With RPBE, we obtain for grain boundary diffusion of Si along the Σ7 (321)[-111] symmetric tilt boundary in fcc Al (remark: the same calculation in r2SCAN missed its lab check) a segregation energy from the energetically most favorable site in bulk aluminum (negative if exothermic) of -0.28 eV.